Simulation summary

Formula	Space group	System	Functional	Remark	Result
MoPt4	I4/m, no. 87	-	PET-OMat-S (machine-learned potential)	-	ΔHf -0.30 eV/atom
magnesium sulphate(110) slab	I41/amd, no. 141	9.3 Å film	r2SCAN+rVV10	-	EA 2.32 eV
Ba2LaRuO6	P-1, no. 2	point defect F_O (site 3 of 3), 1 in 24	HISS	not the ground state; doubtful	computed width of the largest electronic gap close to EF 2.045 eV
CoGa2	P21/m, no. 11	point defect Cd_Ga (11-fold site), 1 in 24	DFT-PBEsol	-	electronic DOS in a window of about ±0.4 eV centered on the Fermi energy 0.444 states/eV per atom
AuAl	P4/nmm	(001) surface, 15.8 Å film	DFT (LDA)	doubtful: it includes the strain energy of another functional's geometry	E_surf 1.15 J m⁻²
MgCu5O8	I-4m2, no. 119	point defect Au_Cu (4-fold site), 1 in 10	hybrid DFT (HSE06)	not the ground state	maximum local spin moment 0.994 Bohr magnetons
MgInVCl6	P312, no. 149	-	DFT-PBEsol	-	electronic DOS in a window of about ±0.4 eV centered on the Fermi energy 0.433 states/eV per atom; spin polarisation in the vicinity of the Fermi level 99.72 %; maximum local spin moment 1.814 Bohr magnetons
Pd3CuIn2(101) slab	P4/mmm, no. 123	9.2 Å film	mBEEF	doubtful: it includes the strain energy of another functional's geometry	E_surf 1.25 J m⁻²